| Formula | Symmetry | Case | Method | Result |
|---|---|---|---|---|
| Sn5Ge5Si2 | Pm | Al substituting for Ge (next to 2 Ge and 2 Sn), 1 in 10 | DFT (PBEsol) | density of states within about 0.4 eV of the Fermi energy 0.161 states/eV per atom |
| Ag1 Mn1 Zn1 | P4/nmm | - | DFT-LDA | density of states within about 0.2 eV of the Fermi energy 0.548 states/eV per atom |